Calculated properties

At the GGA-PBEsol level, the band of the N-H stretch of weakly hydrogen-bonded NH bonded to Hf and Si (one mode per cell) at the reacting site after the step N-H* + Hf(NMe2)4 → N-Hf(NMe2)3* + HNMe2 on β-Si3N4(0001) with 6.0 NH2 and 6.0 NH per nm² (1.5 nm² cell) (remark: such values missed their lab check in r2SCAN+rVV10; the product may have lower forms) shows a harmonic frequency of 3414 cm⁻¹.